Relaxed structures from a DFT study of the reaction Ni(CH2CHCH2)(Cp)* → Ni(Cp)* + CH2CHCH2* on Ni/Si-terminated NiSi(111) precovered with 2.6 H per nm²

They can include metastable forms and reference structures, such as a clean host or a free molecule. Learned potentials proposed many of the starting structures, and made any amorphous part.

A slab (H3Ni42Si48), relaxed in rev-vdW-DF2 with the first 51 atoms held:
93
Lattice="12.2077 0 0 -3.6401 9.4845 0 0 0 27.5" pbc="T T F"
Si 10.925 0.632 6
Si 5.643 3.794 6
Si 0.36 6.955 6
Ni 10.224 2.833 6.214
Ni 4.942 5.995 6.214
Ni -0.341 9.156 6.214
Si 5.426 0.475 6.349
Si 0.144 3.637 6.349
Si 7.069 6.798 6.349
Si 1.746 1.488 6.425
Si 8.671 4.65 6.425
Si 3.389 7.811 6.425
Ni 3.874 2.291 6.56
Ni -1.409 5.453 6.56
Ni 5.516 8.614 6.56
Si 8.455 1.331 6.774
Si 3.172 4.492 6.774
Si -2.11 7.654 6.774
Ni 6.365 2.25 7.511
Ni 1.083 5.412 7.511
Ni 8.008 8.573 7.511
Ni -0.119 1.743 7.78
Ni 6.806 4.905 7.78
Ni 1.523 8.066 7.78
Si 9.998 2.662 8.517
Si 4.716 5.824 8.517
Si -0.567 8.985 8.517
Ni 2.372 1.702 8.731
Ni 9.297 4.863 8.731
Ni 4.015 8.025 8.731
Si 6.102 0.357 8.942
Si 4.499 2.505 8.866
Si 0.82 3.518 8.942
Si -0.783 5.667 8.866
Si 7.745 6.68 8.942
Si 6.142 8.828 8.866
Ni 8.229 1.16 9.077
Ni 2.947 4.321 9.077
Ni -2.336 7.483 9.077
Si 0.603 0.2 9.291
Si 7.528 3.361 9.291
Si 2.246 6.522 9.291
Ni 10.721 1.119 10.028
Ni 5.438 4.28 10.028
Ni 0.156 7.441 10.028
Ni 4.236 0.612 10.296
Ni -1.046 3.773 10.296
Ni 5.879 6.934 10.296
Si 2.147 1.531 11.033
Si 9.072 4.692 11.033
Si 3.789 7.854 11.033
Ni 6.736 0.563 11.217
Ni 8.358 6.882 11.212
Ni 1.425 3.734 11.271
Si 8.869 1.368 11.438
Si 3.578 4.5 11.423
Si -0.117 5.549 11.418
Si -1.718 7.674 11.41
Si 5.167 2.376 11.5
Si 6.804 8.69 11.512
Ni -3.266 9.477 11.544
Ni 7.305 3.181 11.589
Ni 2.035 6.327 11.573
Si -0.315 2.211 11.768
Si 6.61 5.391 11.785
Si 1.333 8.543 11.767
Ni 9.781 3.174 12.579
Ni 4.504 6.302 12.554
Ni -0.835 9.415 12.635
Ni -1.984 5.8 12.795
Ni 3.276 2.596 12.864
Ni 4.949 8.944 12.911
Si 6.41 0.328 13.53
Ni 0.471 5.653 13.612
Si 8.241 6.583 13.627
Si 1.233 3.437 13.665
Ni 7.41 8.861 13.734
Si 0.92 0.282 13.841
Ni 5.69 2.506 13.751
Ni 1.143 8.16 13.926
Si 9.541 1.308 14.028
Ni -0.534 1.951 13.956
Si 7.845 3.162 13.97
Si 4.212 4.395 14.02
Ni 6.437 4.989 13.962
Si 2.573 6.334 13.955
Si -1.006 7.436 14.103
Si 5.925 7.191 14.244
Si 4.122 0.887 14.345
Si -1.178 4.2 14.289
H 3.994 9.034 14.256
H -1.6 7.638 15.472
H -1.614 4.296 15.727
